Simulation summary

compound & space group & system & theory & closest iridium–oxygen distance, charge state +4 [Å] & off-center distance of the Ir dopant, charge state +4 [Å] & closest iridium–oxygen distance, charge state +2 [Å] & off-center distance of the Ir dopant, charge state +2 [Å] & closest iridium–oxygen distance, charge state +1 [Å] & off-center distance of the Ir dopant, charge state +1 [Å] \\
\hline
rhombohedral indium gallium zinc oxide & R3m & substitutional Ir impurity at the In site & DD-RSH-CAM & 1.88 & 0.06 & 1.89 & 0.02 & 2.00 & 0.02 \\